First-principles data

Formula & Space group & Functional & Result \\
\hline
BiZrO₄ (bismuth zirconium oxide) & #2 & DFT-r2SCAN & Bi RMS displacement per axis at 298 K 0.072 Å; Zr RMS displacement per axis at 298 K 0.069 Å; O RMS displacement per axis at 298 K 0.089 Å \\
cinnabar-type HgSe & - & r2SCAN+rVV10 & Hg RMS displacement per axis at 298 K 0.152 Å; Se RMS displacement per axis at 298 K 0.122 Å \\
Cs2PtH4 & P42/mnm & DFT-r2SCAN & Cs RMS displacement per axis at 298 K 0.187 Å; Pt RMS displacement per axis at 298 K 0.162 Å; H RMS displacement per axis at 298 K 0.232 Å \\
K3 O8 P2 Tb1 & #11 & DFT-r2SCAN & K RMS displacement per axis at 298 K 0.114 Å; Tb RMS displacement per axis at 298 K 0.077 Å; P RMS displacement per axis at 298 K 0.075 Å; O RMS displacement per axis at 298 K 0.107 Å \\
beta-Zr₂O(PO₄)₂ & - & DFT-r2SCAN & Zr RMS displacement per axis at 298 K 0.059 Å; P RMS displacement per axis at 298 K 0.060 Å; O RMS displacement per axis at 298 K 0.095 Å \\
Na2 O1 S2 Ti1 & #14 & DFT-r2SCAN & Na RMS displacement per axis at 298 K 0.146 Å; Ti RMS displacement per axis at 298 K 0.099 Å; O RMS displacement per axis at 298 K 0.125 Å; S RMS displacement per axis at 298 K 0.121 Å \\
P1 S4 Sr1 Tl1 & #62 & r2SCAN+rVV10 & Tl RMS displacement per axis at 298 K 0.176 Å; Sr RMS displacement per axis at 298 K 0.138 Å; P RMS displacement per axis at 298 K 0.118 Å; S RMS displacement per axis at 298 K 0.141 Å \\
rutile RhO₂ & - & DFT-r2SCAN & Rh RMS displacement per axis at 298 K 0.046 Å; O RMS displacement per axis at 298 K 0.067 Å \\
LaVO₄ (lanthanum vanadium oxide) & #88 & DFT-r2SCAN & La RMS displacement per axis at 298 K 0.076 Å; V RMS displacement per axis at 298 K 0.070 Å; O RMS displacement per axis at 298 K 0.096 Å \\
Rb₂SnO₂ (rubidium tin oxide) & #19 & DFT-r2SCAN & Rb RMS displacement per axis at 298 K 0.154 Å; Sn RMS displacement per axis at 298 K 0.117 Å; O RMS displacement per axis at 298 K 0.138 Å \\
hexagonal Mn3Ge & P63/mmc & DFT-r2SCAN & Mn RMS displacement per axis at 298 K 0.082 Å; Ge RMS displacement per axis at 298 K 0.075 Å \\
K6CuSi2O8 & P-1 & DFT-r2SCAN & K RMS displacement per axis at 298 K 0.134 Å; Cu RMS displacement per axis at 298 K 0.095 Å; Si RMS displacement per axis at 298 K 0.091 Å; O RMS displacement per axis at 298 K 0.117 Å \\
Ru₂HfSi (ruthenium hafnium silicide) & #225 & DFT-r2SCAN & Ru RMS displacement per axis at 298 K 0.053 Å; Hf RMS displacement per axis at 298 K 0.052 Å; Si RMS displacement per axis at 298 K 0.071 Å \\
kagome CoSn & - & DFT-r2SCAN & Co RMS displacement per axis at 298 K 0.076 Å; Sn RMS displacement per axis at 298 K 0.077 Å \\
Na₄IrO₄ (sodium iridium oxide) & #87 & DFT-r2SCAN & Na RMS displacement per axis at 298 K 0.110 Å; Ir RMS displacement per axis at 298 K 0.080 Å; O RMS displacement per axis at 298 K 0.099 Å \\
NdZnSbO & P4/nmm & DFT-r2SCAN & Nd RMS displacement per axis at 298 K 0.084 Å; Zn RMS displacement per axis at 298 K 0.126 Å; Sb RMS displacement per axis at 298 K 0.107 Å; O RMS displacement per axis at 298 K 0.088 Å \\
2H-LaBr₂ & - & r2SCAN+rVV10 & La RMS displacement per axis at 298 K 0.110 Å; Br RMS displacement per axis at 298 K 0.127 Å \\
BaCu₂O₃ (barium copper oxide) & #65 & DFT-r2SCAN & Ba RMS displacement per axis at 298 K 0.086 Å; Cu RMS displacement per axis at 298 K 0.081 Å; O RMS displacement per axis at 298 K 0.098 Å \\
As1 La1 O2 Ti1 & #63 & DFT-r2SCAN & La RMS displacement per axis at 298 K 0.066 Å; Ti RMS displacement per axis at 298 K 0.080 Å; As RMS displacement per axis at 298 K 0.069 Å; O RMS displacement per axis at 298 K 0.077 Å \\
BiRhO₃ (bismuth rhodium oxide) & #161 & DFT-r2SCAN & Bi RMS displacement per axis at 298 K 0.075 Å; Rh RMS displacement per axis at 298 K 0.059 Å; O RMS displacement per axis at 298 K 0.081 Å \\
alpha-BeBr₂ & - & r2SCAN+rVV10 & Be RMS displacement per axis at 298 K 0.160 Å; Br RMS displacement per axis at 298 K 0.169 Å \\
ordered Hg₀.₅Zn₀.₅Te & #122 & r2SCAN+rVV10 & Hg RMS displacement per axis at 298 K 0.173 Å; Zn RMS displacement per axis at 298 K 0.137 Å; Te RMS displacement per axis at 298 K 0.124 Å \\
B3 O6 Tb1 & #60 & DFT-r2SCAN & Tb RMS displacement per axis at 298 K 0.067 Å; B RMS displacement per axis at 298 K 0.068 Å; O RMS displacement per axis at 298 K 0.082 Å \\
AgPtIrO₆ (silver platinum iridium oxide) & #163 & DFT-r2SCAN & Ag RMS displacement per axis at 298 K 0.087 Å; Pt RMS displacement per axis at 298 K 0.074 Å; Ir RMS displacement per axis at 298 K 0.074 Å; O RMS displacement per axis at 298 K 0.093 Å \\